Computed values

Formula & Space group & System & Method & Remark & Result \\
\hline
niobium trialuminide & I4/mmm, No. 139 & vacancy-mediated migration of Ag, on the Al sublattice, in a pair with one Al vacancy & DFT-r2SCAN & not checked against measurements; activation energies built on it missed their lab check & migration energy in the (001) plane 1.51 eV; upper bound on the barrier to 3D long-range migration, E$_{m}$ 1.72 eV; peak energy of the highest impurity–vacancy exchange step, measured from the most strongly bound impurity–vacancy pair 1.51 eV \\
(111) face of bare iridium & - & ordered monolayer of the amine C10H6F17N (R-NH2 → RNH2*, R = 1H,1H,2H,2H-perfluorodecyl), Γ = 2.24 molecules nm⁻², 1/cell & rev-vdW-DF2 & this kind of calculation missed its lab check & monolayer thickness (top atom of the uncoated surface to top atom of the molecules, excluding H) 10.1 Å \\
rock-salt magnesium monoxide & - & Mg-site Pt ($\mathrm{Pt_{Mg}}$), net charge +2 e & PBEsol (partly with r2SCAN force constants) + T-matrix & not checked against measurements; the defect's scattering is probably a little low; a charged defect's resonance can depend on the cell's size & lowest frequency of resonant phonon scattering, identified from phase shifts, sharp or broad 4.3 THz \\
Ge dangling bond (backed by three O) with added NH2 near the interface of GeO2 on Ge(001) & - & depth in a-GeO$_{2}$ = 3.6 Å, relative to interface 2 & HISS & one site in one model; shallow levels aren't counted; a lower structure may be missing & charge state stable for all Fermi levels in the Ge band gap 0.00 e \\
a-In-Zn-O (cation ratio In:Zn = 1:3) & - & O atom (bonded to 1 In and 3 Zn at 1.95 to 2.25 Å), undefected host, quenched structure no. 7 & DFT-r2SCAN & such values missed their lab check; a learned potential made the glass & ¹⁷O NMR quadrupolar coupling parameter C_Q -2.61 MHz; EFG asymmetry parameter η 0.45 \\
extra N atom at an interstitial site near the amorphous HfO$_{2}$/amorphous InGaZn$_{4}$O$_{7}$ interface & - & 0.6 Å into the amorphous HfO2 from interface 2, bonded to 3 O at charge +5, bonded to 1 Hf + 1 In + 1 O + 1 Zn at charge -1 & DFT-HSE06 & one site in one model; includes a wider rearrangement of the stack; the defect moves or rebonds away from this site; not converged with the cell's size; its depth differs with its charge; this method missed its lab check & +2/-1 CTL referenced to the VBM of amorphous InGaZn$_{4}$O$_{7}$ 2.46 eV; CTL (+2/-1) depth below the a-InGaZn$_{4}$O$_{7}$ CBM 0.01 eV; +2/-1 CTL referenced to the VBM of amorphous HfO$_{2}$ 2.46 eV; CTL (+2/-1) depth below the a-HfO$_{2}$ CBM 3.09 eV \\
WN & Pm-3m & interstitial Cd & RPBE on r2SCAN geometries & not checked against measurements; it pushes an atom of W off its site & heat of solution of Cd from bulk cadmium 4.82 eV \\
wurtzite aluminium nitride & - & Al-site Li next to Al-site Ti ($\mathrm{Li_{Al}}$–$\mathrm{Ti_{Al}}$), charge -2, spin 1/2, about Cs symmetry, nucleus: N with 3 Al at 1.86 to 1.87 Å and 1 Ti at 2.16 Å, 2.16 Å from the atom with the most spin & DFT-HSE06 & - & principal component of A(¹⁴N) with the smallest absolute value -0.99 MHz; ¹⁴N principal hyperfine coupling constant (middle by magnitude) -4.03 MHz; largest-magnitude principal component of the nitrogen-14 hyperfine interaction -4.09 MHz; core contribution to A$_{iso}$(¹⁴N) -0.21 MHz \\
lone Ag adatom at a step of V(110) whose edge runs along a close-packed row & - & - & transition-state theory on r2SCAN+rVV10 with PBEsol's prefactor & this method missed its lab check on barriers; the program warned about an electronic state & hop-over (roll-over) step-descent rate per path at 25 °C 0.00038 s⁻¹; hop-over (roll-over) step-descent rate per path at 100 °C 0.52 s⁻¹; hop-over (roll-over) step-descent rate per path at 250 °C 2000 s⁻¹; hop-over (roll-over) step-descent rate per path at 400 °C 190000 s⁻¹ \\
a-SiOCN containing 11 at.% H (Si$_{40}$O$_{40}$N$_{18}$C$_{10}$H$_{14}$ cell) & - & reaction Si-C + H2S → Si-SH + H-C of one molecule with one Si-C bond, one typical site, d(Si–C) = 1.88 Å, ∠Si–C–X = 106°, 106° and 129° to this bond, attacked Si coordination 2 O + 1 N + 1 C, leaving C coordination 2 H + 2 Si & PBE0-D3(BJ) on r2SCAN+rVV10 geometries & the glass is a bond-switching model & calculated Γ-point band gap of the cell before the molecule is introduced 6.04 eV; calculated cell bandgap at the Γ point with the molecule adjacent, prior to reaction 5.73 eV; calculated E$_{g}$(Γ) at the transition state 5.21 eV; calculated Γ-point electronic gap of the cell in the reaction's final state 5.88 eV \\
hafnium zirconate & Pc, No. 7 & O-site N next to Zr-site Y ($\mathrm{N_{O}}$–$\mathrm{Y_{Zr}}$), polar orthorhombic phase, Hf and Zr in alternate (001) planes, charge +1, spin 1/2, on the O site with 2 Hf and 1 Zr at a mean 2.11 Å, about C1 symmetry, nucleus: O with 2 Hf at 2.06 to 2.24 Å, 1 Zr at 2.15 Å and 1 Y at 2.34 Å, 2.77 Å from the atom with the most spin & r2SCAN on HSE06 geometries & - & oxygen-17 quadrupole coupling constant (QCC) 1.26 MHz; net spin within the atom's Voronoi cell 0.010 electrons \\
amorphous HfO2 with 6.7 OH per nm² & - & band of the O-H stretch of OH bonded to two Hf (one mode per cell) at the reacting site after the step O-H* + MoO2Cl2 → O-MoO2Cl* + HCl, 1.2 nm² cell & DFT-PBEsol & not checked against measurements; one small patch, and a learned potential made the glass; the product may have lower forms; rough, from few k-points & IR band intensity per simulation cell (sum over both field directions parallel to the surface) 30 km/mol \\
aqueous cleavage of the Si-H bond of SiH2(CH3)-H (a cluster model of hydrogen-rich SiC or SiCO) by water & - & in neat water with 3 additional explicit waters, direct route without adduct formation & PBE0-D3(BJ)/SMD//B3LYP-D4 & this method missed its lab check; the change with temperature is unreliable & log10 of the Eyring rate constant per bond (s⁻¹) in pure water at 80 °C -7.2; log10 of the Eyring rate constant per bond (s⁻¹) in pure water at 160 °C -4.9 \\
β-Si$_{3}$N$_{4}$(0001) terminated with 6.0 NH$_{2}$ and 6.0 NH groups per nm² & - & reaction N-H* + SnMe4 → N-SnMe3* + CH4 (first ligand exchange), 1.50 nm² supercell & r2SCAN+rVV10 & - & new Sn-N bond length in the product 2.04 Å \\
4H-SiC(000$\bar{1}$) with each top C singly capped by H, 9.2 H per nm² of which are replaced by Br & - & removal of one surface atom as SiBr(g), 0.98 nm² surface cell & rev-vdW-DF2//r2SCAN+rVV10 & not checked against measurements; a rebuilt layer, which a real surface needn't reach; an upper bound; on the hexagonally stacked one of this polytype's two terraces & minimum removal energy over the sites sampled, any ligands coming from the surface 4.56 eV \\
rutile tin(IV) oxide & - & Sn-site Tc ($\mathrm{Tc_{Sn}}$), charge +2, spin 1/2, about D2h symmetry, nucleus: Tc with 6 O at 1.89 to 1.93 Å, part of the defect and with the most spin & DD-PBE0 on HSE06 geometries & transition-metal guests' couplings missed their lab check; the orbital term is left out, and may be large & A$_{iso}$(⁹⁹Tc) -294 MHz; ⁹⁹Tc dipolar hyperfine constant b (A∥ = a + 2b) -136 MHz \\
layered h-GaN (constrained flat) with 18.8 cat.% Ca and charge-compensating nitrogen vacancies (6.25% of N sites) & - & zero external stress, random alloy modelled by one Ga$_{39}$Ca$_{9}$N$_{45}$ SQS & DFT (LDA) & the same calculation in HSE06 missed its lab check & calculated band gap (counting any defect levels) 0.49 eV \\
N vacancy near the interface of SiO2 on Si3N4 (model 2) & - & distance to interface 2 = 2.2 Å, in a-Si$_{3}$N$_{4}$, Si coordination number 3 & DFT-HSE06 & one site in one model; a metastable level; the glass itself may hold the carrier; the defect moves or rebonds away from this site; this method missed its lab check & -2/-3 CTL referenced to the VBM of amorphous Si$_{3}$N$_{4}$ 4.02 eV; CTL (-2/-3) depth below the a-Si$_{3}$N$_{4}$ CBM 0.42 eV; -2/-3 CTL referenced to the VBM of amorphous SiO$_{2}$ 6.64 eV; CTL (-2/-3) depth below the a-SiO$_{2}$ CBM 0.83 eV \\
(2×1)-reconstructed Si(100) surface with each dimer atom capped by a single H & - & band of the Si-H stretch of SiH bonded to three Si (3 modes per cell) at the reacting site before the step Si-H* + Hf(NEt2)4 → Si-Hf(NEt2)3* + HNEt2, cell area 1.2 nm² & rev-vdW-DF2 & - & intensity-weighted centroid of the harmonic frequencies 2081 1/cm \\
monoclinic gallium sesquioxide & - & Ga-site Ir ($\mathrm{Ir_{Ga}}$), Ga site in a shell of 6 O, mean radius 2.00 Å, charge states +2 and +1 with net moments of 2 μB and 1 μB respectively & DFT-r2SCAN & such energies were too low in their lab check & vertical luminescence energy for conduction-band electron capture, initial defect charge +2 1.82 eV \\
bare rutile TiO2(110) & - & ordered monolayer of the phosphonic acid C11H25O3P (R-PO(OH)2 → RPO3H* + H*, R = undecyl, H* on a surface anion) & optB88-vdW on rev-vdW-DF2 geometries & this kind of calculation missed its lab check; sensitive to the slab's thickness; at one density or more, not every molecule is bonded to the surface; at one density or more, protons moved, so the layer isn't quite the equation's product & grafting density σ with minimum energy per molecule (σ = 2.61, 3.49 or 5.23) 2.61 molecules/nm² \\
gas-phase dissociative ionization e⁻ + SnH3(NMe2) → SnH3 + NMe2⁺ (rearranged) + 2 e⁻ & - & - & B2GP-PLYP-D3(BJ)//ωB97X-D3(BJ) & not checked against measurements & thermodynamic energy threshold E$_{thr}$ at 0 K 8.32 eV \\
siloxane-terminated α-quartz SiO$_{2}$(0001), bare & - & etch step (*O)3SiF + HF(g) → (*O)2SiF2 + *OH (HF breaking the Si-O back bond; once the site has reacted with 1 HF), 1.44 nm² surface cell & rev-vdW-DF2//r2SCAN+rVV10 & r2SCAN+rVV10 missed its lab check on barriers & activation energy from the adsorbed state 1.11 eV; E$_{TS}$ (relative to separated reactants) 0.81 eV; backward activation energy E$_{a}$,b 0.63 eV \\
bare Si$_{0.25}$Ge$_{0.75}$(001)-2×1 & - & band of the bend of SiH bonded to two Ge and Si (2 modes per cell) at the reacting site after the step SiH3CH3(g) → SiH2CH3* + H* (at the two atoms of one dimer (bare Si and bare Si)), cell area 2.5 nm² & rev-vdW-DF2 & not checked against measurements; the product may have lower forms & I$_{IR}$ per cell (E ⊥ surface) 0.2 km/mol \\